Formula & Symmetry & Case & Theory & Remark & Result \\
\hline
Zn$_{6}$SSe$_{5}$ & P1 & neutral vacant Zn site (site 4 of 6), 24 atoms/cell & LDA & doubtful & total magnetic moment per cell 0.365 μ_B; maximum local spin moment 0.049 μ_B \\
GaAlAs$_{2}$ & P3m1 & substitutional Be impurity at the Al site (site 3 of 3), 1 out of 12 & LDA & - & calculated largest energy gap near the Fermi level 0.886 eV; calculated E$_{gap}$ (HOMO-LUMO) 0.000 eV \\
WGeSi & I4mm & - & GGA-PBEsol & doubtful: the average over energy may be far from the value at the Fermi level itself, and can even change the other way & density of states within about 0.4 eV of the Fermi energy 0.197 states/eV per atom \\
Ga$_{5}$P$_{3}$As$_{2}$ & R3m & substitutional Pb impurity at the Ga site (site 2 of 5), 1 out of 15 & GGA-PBE & - & lattice parameter a 4.002 Å; c-axis length 49.07 Å; average distance from the impurity site to the 4 nearest atoms 2.716 Å; volume change per atom 3.336 % \\
Sb$_{4}$Se$_{3}$Te$_{3}$ & C2/m & - & GGA-PBEsol & without LO-TO splitting & highest Γ-point phonon frequency 185 cm-1 \\
NbWO4 & Cmmm & (010) surface, 14.2 Å film & PET-OMAD-S (machine-learned potential) & - & specific surface energy 1.13 J/m^2 \\
In$_{5}$P$_{3}$As$_{2}$ & I-4m2 & (1 0 0) surface, 6.4 Å thick film & TPSS & - & VBM depth below vacuum 5.01 eV \\
Nb$_{2}$CrMnP$_{2}$ & Pmn2$_{1}$ & (1 0 0) surface, 3.5 Å thick film & GGA-PBEsol & - & WF 4.24 eV \\